Computed values

According to r2SCAN+U, barium ferrate (BaFeO4) [Pnma, orthorhombic] has a density of 4.69 g/cm³.

At the r2SCAN level, Ba4O18Sb3Sr2Y3 [P1, triclinic] shows a density of 6.19 g/cm³.

According to r2SCAN, IrNi2Zn6 [P-3m1, trigonal] (remark: elastically unstable) has a density of 10.1 g/cm³.

At the r2SCAN level, Ga3Mg10Zn3 [P-62m, hexagonal] shows a density of 3.44 g/cm³.

According to r2SCAN, PPd4Sb3Sr2 [P-4m2, tetragonal] has a density of 7.44 g/cm³.

At the r2SCAN level, Ce3CuGeS7 [P6_3, hexagonal] shows a density of 4.83 g/cm³. Experiment gives it a density of 4.909 g/cm³ (hexagonal, X-ray density from lattice parameters).

According to r2SCAN, As4BaCu2 [Fddd, orthorhombic] has a density of 6.01 g/cm³.

At the r2SCAN level, Al6Ni [Cmcm, orthorhombic] shows a density of 3.49 g/cm³.

At the r2SCAN+U level, FeIrO4 [P2/c, monoclinic] shows a density of 8.27 g/cm³.

At the r2SCAN+rVV10 level, BaBi2 [Cmcm, orthorhombic] shows a density of 8.37 g/cm³.

At the r2SCAN level, Ag3AuO2 [R-3m, rhombohedral] shows a density of 8.61 g/cm³.

At the r2SCAN level, Sc6AsS4 [Cmcm] shows a density of 3.85 g/cm³.

At the r2SCAN+U level, CoFeLaO6Sr [Cm, monoclinic] shows a density of 6.37 g/cm³.

At the r2SCAN level, LaO2ScSe [Cmcm, orthorhombic] (remark: elastically unstable) shows a density of 5.41 g/cm³.

At the r2SCAN+U level, FeGe2LiO6 [C2/c, monoclinic] shows a density of 4.43 g/cm³.

According to r2SCAN, Ag2InSbSe4 [I-4m2] has a density of 6.90 g/cm³.